DFT results

## Ni3PtPd2Ge2Si (Pm)
PBE results
density of states within about 0.4 eV of the Fermi level: 0.308 states/eV per atom
energy of mixing from Pt3Ni3Ge2Si and Pd3Ni3Ge2Si in the Pm structure: -12.48 meV/atom

## chalcopyrite ZnGeP2
PBE0@PBE results
calculated smallest direct gap: 2.652 eV
experimental value: smallest direct gap = 2.37 eV (chalcopyrite, 300 K, A transition, pseudodirect material)

## MoReS4 (Cm), sheet, 2 layers
LDA results
work function: 4.68 eV

## rock-salt YN (001) surface, 12.3 Å thick
PBE results
mean distance to the nearest neighbour: 2.376 Å
distance between the film's outermost nuclei: 9.679 Å
shortest distance between two atoms: 2.347 Å

## Na3PSe4 (P-42_1c)
PBE results
hole mass (harmonic mean over directions): 0.813 m_e
shear modulus (Hill average): 7.80 GPa
Young's modulus (Hill average): 20.74 GPa
elastic constant C11: 35.42 GPa
elastic constant C12: 12.28 GPa

## BiCa4SbO (Cmcm)
LDA results
mean electron mass: 0.18 m_e

## IrRhAl2 (P4/mmm), (110) surface, 4.2 Å film
PBEsol results
work function: 4.98 eV

## ZrHf3Se8 (C2/m), nanosheet, 1 monolayer
PBE0@PBE results
calculated band gap: 2.04 eV

## HfZr3O8 (Pmm2)
LDA results
calculated widest gap near the Fermi level: 3.999 eV
calculated gap between filled and empty levels: 3.999 eV

## FeB-type TiSi (010) surface, 5.5 Å thick
PBEsol results
remark: doubtful: it includes the strain energy of another functional's geometry
surface energy: 2.16 J/m2

## AlGa3As2P2 (010) surface (Cm), 9.8 Å thick
r²SCAN+D3(BJ)-ATM results
calculated band gap: 1.16 eV

## SnSiO4 (F222)
SevenNet-l3i5+D3(BJ) (machine-learned potential) results
volume: 17.3 Å³/atom